[r2SCAN+rVV10] CaSn2Te3(10-10) (P-3m1), film 3.9 angstroms in thickness: EA = 4.14 eV
[r2SCAN+D4] Cd2Zn3S2Se3(11-20) (R3m), film 4.0 angstroms in thickness: EA = 3.44 eV
[TASK] LiSnBr3, sheet: EA = 2.67 eV
[DFT-HSE06] BaMgF4(010) (Cmcm), film 14.4 angstroms in thickness: EA = 1.01 eV
[DFT-PBEsol] YBiSe (P4/nmm), (100) surface, 4.2 Å film: EA = 3.97 eV
[DFT-r2SCAN] SnMoO4(110) (I41md), film 4.7 angstroms in thickness (remark: not the ground state): EA = 3.85 eV
[DFT-HSE06] SnGe3Se3Te (Cm), (010) surface, 6.1 Å film: EA = 4.07 eV
[DFT-HSE06] ZnSb2(001) (P21/c), film 4.3 angstroms in thickness: EA = 4.39 eV
[HISS+SOC] CdHfF6 (Fm-3m), (001) surface, 4.2 Å film: EA = 3.98 eV
[r2SCAN+D4] CuB2C8N8, neutral missing C atom (V_C) (site 1 of 3) in a sheet, 19-site supercell (remark: doubtful): EA = 6.29 eV
[rVV10] CaPS3 (R-3), atomically thin sheet, 4L: EA = 4.23 eV
[DFT-HSE06] Ba2TiSe4(100) (I4/mmm), film 12.3 angstroms in thickness (remark: doubtful: the cell's symmetry or starting geometry may have kept it from a lower structure): EA = 4.17 eV
[DFT-HSE06] CsYbI3(001) (Pnma), film 8.3 angstroms in thickness (remark: 4f levels left out): EA = 2.16 eV
[DFT-HSE06] Li2SrSe2(11-20) (P-3m1), film 12.9 angstroms in thickness: EA = 1.74 eV
[DFT-HSE06] Bi4S5Se(010) (C2/m), film 4.0 angstroms in thickness: EA = 3.96 eV
[DFT-r2SCAN] ZnInNO(100) (Pca21), film 5.9 angstroms in thickness: EA = 4.30 eV